[r2SCAN] TaW2Co2NiB3 [Pnma], (110) surface, no spin: surface energy = 3.7 J/m²
[r²SCAN+rVV10] CsNaHf2Ta32Bi4 [P4mm]: volume = 20 Å³ per atom
[r2SCAN] Zr₃Ag₂Al [P4/mmm, No. 123], (1 0 3) slab: work function = 4.0 eV
[r²SCAN+rVV10] TiCoGa4Al [P4/mmm], (112) surface, no spin: work function = 4.7 eV
[HSE06] Ga₂PBr₃ [I4̄2d, No. 122]: calculated least direct gap = 3.09 eV
[HSE06] RbSr₆N₁₂ [I4/mmm, No. 139]: calculated band gap = 0.0 eV
[r2SCAN] Mn4AlB5 [Cmcm]: net moment = 0.0 μB per atom
[HSE06] LuNpO₄ [I4₁/amd, No. 141]: volume = 12 Å³ per atom
[r²SCAN+rVV10] ordered ZnGe₀.₅Si₀.₅P₂ [I4̄, No. 82], (1 0 0) slab: surface energy = 1.2 J/m²
[r2SCAN] ordered MnCoGa₀.₅Al₁.₅ [C2/m, No. 12]: shear modulus = 82 GPa, Young's modulus = 203 GPa
[r2SCAN] Th16Au17In15 [I-43m]: bulk modulus = 97 GPa
[r2SCAN] Cu₂ThTi₂O₇ [Cmcm, No. 63], (1 0 0) slab: ionization potential = 5.1 eV